First-principles data

ωB97M-V//r2SCAN+rVV10 run on Si(100) 2×1 with both atoms of every dimer bearing one H, etch step (*Si)2(*SiH)SiH + Br2(g) → (*Si)2SiHBr + *SiHBr (Br2 breaking the Si-Si dimer bond), A = 1.18 nm² per surface cell (remark: not checked against measurements) finished: reactant adsorption energy before reaction (negative means binding) = -0.22 eV, energy of reaction, separated reactants to product = -2.75 eV
r2SCAN+rVV10 run on Si0.5Ge0.5(100) 2×1 with a single H bonded to each dimer atom, etch step (*Ge)(*GeH)(*Si)SiH + HF(g) → (*Ge)(*Si)SiHF + *GeH2 (HF breaking the Si-Ge dimer bond), 1.22 nm² cell, Si site starting with bonds of 1.49 Å to H, 2.36 Å to another Si, and 2.40 and 2.45 Å to Ge (remark: not checked against measurements; one random arrangement of the alloy) finished: reactant adsorption energy before reaction (negative means binding) = -0.24 eV, energy of reaction, separated reactants to product = -1.19 eV
RPBE//r2SCAN+rVV10 run on OH-terminated SiO2(101) (α-cristobalite, single silanols, 4.9 OH nm⁻²), etch step (*O)3SiBr + HCl(g) → (*O)2SiBrCl + *OH (HCl breaking the Si-O back bond), 1.63 nm² slab model (remark: not checked against measurements) finished: E_ads of the reactant (negative if bound) = -0.07 eV, relative energy of the product (separated reactants = 0) = 1.37 eV, net energy change from non-interacting reactants to product at the preferred site among those tested = 0.57 eV